Within DFT-r2SCAN, a (110)-oriented surface of La2Mg5Y (I4/mmm, no. 139) (slab thickness = 10.3 Å) is found to have a WF of 3.45 eV.

MnPd3S4 (P4_2/m, no. 84) was studied in DFT-PBEsol, where its formation enthalpy equals -0.42 eV per atom.

Cd2HgO3 (R-3m, no. 166) was studied in DFT-r2SCAN, where its volume equals 15.1 Å3/atom.

Neutral V(N) in N2PbTi4Zn (P-6m2, no. 187) (32-site supercell) was studied in BEEF-vdW, where its DOS near EF (about ±0.4 eV) equals 0.670 states/eV per atom.

I substituting for Se (site 1 of 2) in Pb4SSe3 (Cmmm) (1 in 12) was studied in DFT-PBEsol (remark: doubtful), where its substitution energy equals 0.46 eV.

A (110)-oriented surface of SnTi2V (P4/mmm, no. 123) (slab thickness = 4.7 Å) was studied in DFT-r2SCAN, where its DOS near EF (about ±0.2 eV) equals 0.665 states/eV per atom, its spin polarisation near the Fermi level equals 0.91 % and its largest single-site spin moment (m_max) equals 2.046 μ_B.

Cl(Te) (6-fold site) in sulphotsumoite (Bi3STe2) (1 out of 12) was studied in r²SCAN+D3(BJ)-ATM, where its substitution energy equals -0.55 eV.

Within DFT-HSE06, Si(P) (site 2 of 2) in B2PSb (R3m, no. 160) (1 out of 18) is found to have a calculated largest spacing between adjacent energy levels near the Fermi level of 0.905 eV and a calculated occupied-unoccupied gap of 0.000 eV.

Within DFT-PBEsol, a (100)-oriented surface of Al5Ni2TaTi2 (P4/mbm, no. 127) (slab thickness = 4.3 Å) is found to have a DOS near EF (about ±0.2 eV) of 0.903 states/eV per atom.

Eu(Sr) in AlPt4Si3Sr2 (C222, no. 21) (1 out of 6) was studied in PET-OMat-S (machine-learned potential), where its substitution energy equals -0.46 eV.

Within DFT-PBEsol, ordered BaSi0.25Ge0.75N2 (P-4, no. 81) is found to have an energy at which optical absorption first reaches 10 per micrometre of 3.244 eV, a spectral reflectance at 589 nm of 22.01 %, a 589 nm refractive index of 2.767, an imaginary refractive index (589 nm) of 0.000, a 193 nm refractive index of 2.282 and an imaginary refractive index (193 nm) of 1.649.

Within PET-MAD-S 1.6 (machine-learned potential), a (110)-oriented surface of NbRu2V (P4/mmm, no. 123) (slab thickness = 4.1 Å) is found to have a surface energy per unit area of 2.71 J/m².

A (100) film of Ir2CoNi (about 7 Å thick) was studied in DFT-PBEsol, where its DOS near EF (about ±0.2 eV) equals 1.582 states/eV per atom, its spin polarisation near the Fermi level equals -29.29 % and its largest single-site spin moment (m_max) equals 1.667 μ_B.

OSSi (I2_12_12_1, no. 24) was studied in DFT-r2SCAN, where its Hill shear modulus equals 29.64 GPa, its VRH Young's modulus equals 69.40 GPa, its νH equals 0.171, its longitudinal wave speed cL in a polycrystal equals 5.718 km s⁻¹, its speed of sound (shear waves, polycrystal) equals 3.603 km s⁻¹ and its θD from elastic constants equals 446.7 K.

VCuAl (P4/nmm) was studied in SCAN+rVV10, where its DOS near EF (about ±0.2 eV) equals 0.511 states/eV per atom.

Neutral V(Ta) (site 1 of 3) in C4Mo3Ta3 (P4mm, no. 99) (40-site supercell, all Δμ = 0 relative to the elemental phases) was studied in PET-OMat-S (machine-learned potential), where its E_f equals 4.27 eV.